r2SCAN on PBEsol geometries gives randomly distributed C interstitials in dinickel silicide (Ni2Si) in No. 62 (defect-to-lattice-site ratio 6.2:100) a rough share of the projected density of states at the Fermi level (on Si) of 6 %, a rough share of the projected density of states at the Fermi level (on Ni) of 92 % and a rough share of the projected density of states at the Fermi level (on C) of 2 %. r2SCAN on PBEsol geometries predicts that randomly distributed substitutional Ge on Cu sites in copper (Cu) in No. 225 (defect-to-lattice-site ratio 5.8:100) has a rough share of the projected density of states at the Fermi level (on Cu) of 95 % and a rough share of the projected density of states at the Fermi level (on Ge) of 5 %.